## In2Ag5Ba [Immm]
r2SCAN meta-GGA results
interband ε2 (0.5 eV): 62
interband ε2 (0.75 eV): 36
interband ε2 (1 eV): 33
interband ε2 (1.25 eV): 33
interband ε2 (1.5 eV): 26
interband ε2 (2 eV): 12

## InZn6Cu6 [Immm]
r2SCAN meta-GGA results
interband ε2 (3 eV): 8.5
interband ε2 (5 eV): 5.1

## Pt2HoSi [Pnma]
r2SCAN meta-GGA results
interband ε2 (0.5 eV): 36
interband ε2 (0.75 eV): 28
interband ε2 (1 eV): 21
interband ε2 (1.25 eV): 22
interband ε2 (1.5 eV): 20
interband ε2 (2 eV): 21

## AlNi2Si [P63/mmc]
r2SCAN meta-GGA results
interband ε2 (3 eV): 11
interband ε2 (5 eV): 9.6

## Pd9Ca2Ba [R-3m]
r2SCAN meta-GGA results
interband ε2 (0.5 eV): 56
interband ε2 (0.75 eV): 40
interband ε2 (1 eV): 37
interband ε2 (1.25 eV): 31
interband ε2 (1.5 eV): 23
interband ε2 (2 eV): 21

## Ca8RhZn2 [C2/m]
r2SCAN meta-GGA results
interband ε2 (0.5 eV): 72
interband ε2 (0.75 eV): 41
interband ε2 (1 eV): 24
interband ε2 (1.25 eV): 18
interband ε2 (1.5 eV): 14
interband ε2 (2 eV): 9.4

## In4K [I4/mmm]
r2SCAN meta-GGA results
interband ε2 (3 eV): 15
interband ε2 (5 eV): 3.1

## Tc5CrTi4 [P4/mmm]
r2SCAN meta-GGA results
interband ε2 (3 eV): 29
interband ε2 (5 eV): 14

## Sc3SeS2 [Immm]
r2SCAN meta-GGA results
interband ε2 (3 eV): 0.72
interband ε2 (5 eV): 5.7

## MnWYSi2 [I-4m2]
r2SCAN meta-GGA results
interband ε2 (3 eV): 16
interband ε2 (5 eV): 10

## Sn3Ni3Mg2 [P63/mcm]
r2SCAN meta-GGA results
interband ε2 (3 eV): 14
interband ε2 (5 eV): 7.0

## AlPrSi2 [P-3m1]
r2SCAN meta-GGA results
interband ε2 (0.5 eV): 53
interband ε2 (0.75 eV): 20
interband ε2 (1 eV): 15
interband ε2 (1.25 eV): 18
interband ε2 (1.5 eV): 17
interband ε2 (2 eV): 23